Computed values

Compound & Symmetry & System & Method & Result \\
\hline
MnNiP & P4/nmm, No. 129 & (001) slab, d$_{slab}$ = 11.6 Å & DFT-HSE06 & computed electronic band gap 0.0 eV \\
Ta$_{4}$RhCo & P4/mcc, No. 124 & (101) slab, d$_{slab}$ = 5.8 Å & DFT-r2SCAN & density of states within about 0.2 eV of the Fermi energy 0.960 states/eV per atom \\
Mg$_{3}$Y$_{2}$LuIr$_{2}$Au & Amm2, No. 38 & - & PET-MAD-S 1.6 (machine-learned potential) & cell volume per atom 21 Å3/atom \\
NbRhAl$_{2}$ & P4/mmm, No. 123 & - & DFT-PBEsol & bulk modulus B$_{0}$ 176 GPa \\